Within WC, a free-standing 2D crystal of BiFS2Sr is found to have a mean electron mass of 0.10 m_e.
lanthanum scandium oxide (LaSc3O6) (space group P3m1) was studied in r2SCAN, where its mean electron mass equals 1.23 m_e.
Within PBE+D3(BJ), As2F4GeMo (space group Amm2) is found to have a mean electron mass of 1.40 m_e.
Re2O4Cl5 (space group P1) was studied in rev-vdW-DF2 (remark: doubtful), where its mean electron mass equals 4.26 m_e.
Within PBE, scandium yttrium aluminum nitride (ScY2AlN4) (space group P-42m) is found to have a mean electron mass of 0.34 m_e.
Within LDA, magnesium zinc fluoride (MgZnF4) (space group Cmmm) is found to have a mean electron mass of 0.50 m_e.
ZnGaAlSe4 (space group I-4) was studied in PBEsol, where its mean electron mass equals 0.16 m_e.
Within PBE, ScGa3B4O12 (space group R32) (remark: doubtful) is found to have a mean electron mass of 7.42 m_e.
Within LAK, barium lead zirconium oxide (BaPbZr2O6) (space group P4/mmm) (+1% (001) biaxial strain, out-of-plane dimension fixed) is found to have a mean electron mass of 0.88 m_e.
N2OTi2 (space group Cmc2_1) was studied in PBEsol, where its mean electron mass equals 0.95 m_e.
gallium aluminum nitride (GaAl2N3) (space group P3m1) was studied in SCAN, where its mean electron mass equals 0.30 m_e.
Cu2GaAlO4 (space group P2/m) was studied in PBE+D2, where its mean electron mass equals 0.55 m_e.
Within PBE+D3(BJ), bismuth gallium aluminum sulfide (Bi2Ga2Al2S9) (space group Pbam) is found to have a mean electron mass of 0.21 m_e.
Within PBEsol, sodium metasilicate (space group Cmc2_1) (+2.4% (010) biaxial strain, out-of-plane dimension fixed) is found to have a mean electron mass of 0.46 m_e.
Within PBE+D3(BJ), GaIn3Se2Te2 (space group P3m1) (uniaxial strain ε = -0.5% along [1-100]) (remark: doubtful: the gap is so narrow that the bands may be inverted) is found to have a mean electron mass of 0.05 m_e.
CdSnZnO3 (space group Pmm2) was studied in r2SCAN, where its mean electron mass equals 0.40 m_e.
As2Ca2OSr2 (space group Cmm2) (-1% biaxial strain parallel to (100)) was studied in r2SCAN, where its mean electron mass equals 0.30 m_e.
Within PBEsol, yttrium lutetium tantalum oxide (YLuTa2O8) (space group P2) (-2.4% biaxial strain parallel to (010)) is found to have a mean electron mass of 1.63 m_e.
Within GLLB-SC, tungsten molybdenum telluride (WMoTe4) (space group P-3m1) (+0.8% biaxial strain parallel to (0001)) (remark: doubtful) is found to have a mean electron mass of 0.53 m_e.
AuP2SbSe6 (space group C2) was studied in r2SCAN+rVV10, where its mean electron mass equals 0.70 m_e.
Within PBEsol, gallium aluminum phosphide (GaAl2P3) (space group C222) (remark: doubtful) is found to have a mean electron mass of 0.34 m_e.
WMo3O12 (space group Pm) (+0.75% shear strain between [010] and [100]) was studied in LDA, where its mean electron mass equals 0.84 m_e.
A free-standing 2D crystal of tin zinc telluride (SnZnTe2) (under an in-plane biaxial strain of +1.5%) was studied in PBE, where its mean electron mass equals 0.14 m_e.
indium gallium aluminum nitride (InGa3Al2N6) (space group P3m1) (+1.5% biaxial strain parallel to (0001)) was studied in PBE, where its mean electron mass equals 0.17 m_e.
beryllium cadmium mercury telluride (BeCd2HgTe4) (space group Pmm2) was studied in PBEsol, where its mean electron mass equals 0.07 m_e.
Within PBE, Ge2N4Zr (space group R3m) (uniaxial strain ε = +3% along [0001]) is found to have a mean electron mass of 0.13 m_e.
HfO8Si2Sn (space group Pm) was studied in vdW-DF-cx, where its mean electron mass equals 0.46 m_e.
lithium bismuth molybdenum oxide (LiBiMoO6) (space group Imma) was studied in r2SCAN+rVV10, where its mean electron mass equals 1.00 m_e.
Within r2SCAN, cuprous chromite (space group C2/m) (uniaxial strain ε = +0.8% along [001]) is found to have a mean electron mass of 0.87 m_e.
Within r2SCAN, GeN8Sn5 (space group F-43m) (uniaxial strain ε = +1.5% along [001]) is found to have a mean electron mass of 0.12 m_e.
Within r2SCAN, BeSTeZn (space group Cm) (remark: doubtful) is found to have a mean electron mass of 0.38 m_e.
Within LDA, SnC (space group P63mc) is found to have a mean electron mass of 0.11 m_e.